r²SCANh predicts that tetragonal ordered Hg0.25Zn0.75SiAs2 [#81] has a high-frequency dielectric constant ε∞ of 10.96, a lowest optical phonon frequency at Γ of 45 cm⁻¹ and a highest zone-centre vibrational frequency including the LO shift of 422 cm⁻¹.
HSEsol gives orthorhombic magnesium ditelluride [#58] a high-frequency dielectric constant ε∞ of 8.24, a lowest optical phonon frequency at Γ of 36 cm⁻¹ and a highest zone-centre vibrational frequency including the LO shift of 269 cm⁻¹.
DFT-r2SCAN predicts that cubic Na4Sr(CN2)3 [#229] has a high-frequency dielectric constant ε∞ of 2.97, a wavenumber of the softest optical phonon of 75 cm⁻¹, a highest zone-centre vibrational frequency including the LO shift of 2126 cm⁻¹ and a 1/ε∞ − 1/ε_0 of 0.245.
DFT-r2SCAN predicts that monoclinic lutetium zinc hafnium fluoride (LuZn3Hf3F21) [#15] has a high-frequency dielectric constant ε∞ of 2.06, a lowest optical phonon frequency at Γ of -26 cm⁻¹ and a highest zone-centre vibrational frequency including the LO shift of 657 cm⁻¹.
DFT-r2SCAN predicts that Sr2AlSiBO7 [P21] has a high-frequency dielectric constant ε∞ of 2.87, a lowest optical phonon frequency at Γ of 90 cm⁻¹ and a highest zone-centre vibrational frequency including the LO shift of 1179 cm⁻¹.
DFT-r2SCAN predicts that rhombohedral barium lanthanum oxide (Ba3La4O9) [#146] has a high-frequency dielectric constant ε∞ of 3.96, a lowest optical phonon frequency at Γ of 43 cm⁻¹, a highest zone-centre vibrational frequency including the LO shift of 596 cm⁻¹ and an average frequency of the IR-active modes of 82 cm⁻¹.
r²SCANh predicts that Zn2I5Cl [P21/m] has a high-frequency dielectric constant ε∞ of 3.85, a lowest optical phonon frequency at Γ of 8 cm⁻¹ and a highest zone-centre vibrational frequency including the LO shift of 299 cm⁻¹.
HSE06, on the structure from r²SCAN+U predicts that monoclinic Na4CaFe3(PO4)4 [#10] has a high-frequency dielectric constant ε∞ of 2.77.
HSEsol predicts that Ag2ZnSnTe2S2 [Fmm2] has a high-frequency dielectric constant ε∞ of 8.21, a lowest optical phonon frequency at Γ of 25 cm⁻¹ and a highest zone-centre vibrational frequency including the LO shift of 321 cm⁻¹.
DFT-HSE06 gives NaCl-type magnesium selenide a high-frequency dielectric constant ε∞ of 5.89, a lowest optical phonon frequency at Γ of 180 cm⁻¹ and a highest zone-centre vibrational frequency including the LO shift of 314 cm⁻¹. Measurements on it find an electronic permittivity of 5.9 (rock salt).
DFT-r2SCAN gives rhombohedral copper beryllium gallium oxide (CuBe3GaO5) [#160] a high-frequency dielectric constant ε∞ of 4.27, a lowest optical phonon frequency at Γ of 97 cm⁻¹, a highest zone-centre vibrational frequency including the LO shift of 1060 cm⁻¹ and an average frequency of the IR-active modes of 441 cm⁻¹.
r²SCANh predicts that trigonal BaZrSb2O6 [#164] has a high-frequency dielectric constant ε∞ of 3.65, a lowest optical phonon frequency at Γ of 72 cm⁻¹ and a highest zone-centre vibrational frequency including the LO shift of 881 cm⁻¹.
HSE06, on the structure from r²SCAN+U gives FeV3O8 [P1] a high-frequency dielectric constant ε∞ of 6.99.
r²SCAN+U predicts that W3Si2O13 [P-1] has a high-frequency dielectric constant ε∞ of 4.00, a wavenumber of the softest optical phonon of 38 cm⁻¹, a highest zone-centre vibrational frequency including the LO shift of 1280 cm⁻¹, a maximum refractive index n over all polarization directions of 2.11 and a largest principal value of Z*(W) of 10.53 e.
DFT-r2SCAN gives monoclinic lithium iodide (Li7I8) [#8] a high-frequency dielectric constant ε∞ of 3.81.
HSE06, on the structure from r²SCAN+U predicts that orthorhombic CmTiMoO6 [#33] has a high-frequency dielectric constant ε∞ of 5.63.
r²SCANh predicts that monoclinic LiTiOF3 [#4] has a high-frequency dielectric constant ε∞ of 2.97, a lowest optical phonon frequency at Γ of 87 cm⁻¹ and a highest zone-centre vibrational frequency including the LO shift of 957 cm⁻¹.
DFT-r2SCAN gives monoclinic potassium magnesium telluride (K2Mg3Te4) [#6] a high-frequency dielectric constant ε∞ of 4.59.
DFT-r2SCAN gives rhombohedral CaSi(BO3)2 [#148] a high-frequency dielectric constant ε∞ of 2.97, a lowest optical phonon frequency at Γ of 196 cm⁻¹ and a highest zone-centre vibrational frequency including the LO shift of 1441 cm⁻¹.
r²SCANh predicts that orthorhombic strontium niobium oxide (SrNb2O4) [#57] has a high-frequency dielectric constant ε∞ of 7.66, a lowest optical phonon frequency at Γ of -11 cm⁻¹ and a highest zone-centre vibrational frequency including the LO shift of 726 cm⁻¹.
r²SCANh predicts that monoclinic CdGaAlSiAs4 [#7] has a high-frequency dielectric constant ε∞ of 9.61, a lowest optical phonon frequency at Γ of 52 cm⁻¹ and a highest zone-centre vibrational frequency including the LO shift of 416 cm⁻¹.
HSE06, on the structure from r²SCAN+U predicts that monoclinic La2Gd2Cu2MnO10 [#14] has a high-frequency dielectric constant ε∞ of 5.38.
DFT-r2SCAN gives orthorhombic sodium tetrafluoroaluminate [#63] a high-frequency dielectric constant ε∞ of 1.83.
r²SCANh gives orthorhombic Ga4Al2P4S3 [#36] a high-frequency dielectric constant ε∞ of 6.58, a lowest optical phonon frequency at Γ of 70 cm⁻¹ and a highest zone-centre vibrational frequency including the LO shift of 555 cm⁻¹.